α-quartz SiO2 (P3221), Al on Si's site next to F on O's site, charge +1, spin 1/2, about C1 symmetry, nucleus: F with 1 Si at 1.68 Å and 1 Al at 1.81 Å, part of the defect, 2.77 Å from the atom with the most spin; PBEsol on HSE06 geometries (remark: HSE06, which gave the structure, may spread the hole too far; in a test radical the isotropic part was over 25% off the all-electron value); Fermi contact hyperfine constant for ¹⁹F: -7.87 MHz; axial component b of the fluorine-19 hyperfine interaction (A∥ = a_iso + 2b): 1.04 MHz